Computed values

formula, symmetry, theory, result
triclinic H₃OAsF₆, P1̄, r2SCAN+rVV10, second-order elastic constant C24 -5.9 GPa; second-order elastic constant C25 -0.9 GPa; second-order elastic constant C26 -0.8 GPa; second-order elastic constant C34 -4.6 GPa; second-order elastic constant C35 -10.0 GPa; second-order elastic constant C36 3.7 GPa
tetragonal Al₂MoTi₅, I4/mmm, r2SCAN, second-order elastic constant C11 225 GPa; second-order elastic constant C12 70.3 GPa; second-order elastic constant C13 94.1 GPa; second-order elastic constant C33 196 GPa; second-order elastic constant C44 72.9 GPa; second-order elastic constant C66 47.9 GPa
triclinic Ag₂Co₃P₄O₁₄, P1̄, r2SCAN+U, second-order elastic constant C24 5.6 GPa; second-order elastic constant C25 -1.6 GPa; second-order elastic constant C26 6.9 GPa; second-order elastic constant C34 -2.0 GPa; second-order elastic constant C35 -3.5 GPa; second-order elastic constant C36 -4.1 GPa
Pd4AgGa, Cmmm, r2SCAN, second-order elastic constant C44 75.2 GPa; second-order elastic constant C55 40.9 GPa; second-order elastic constant C66 77.2 GPa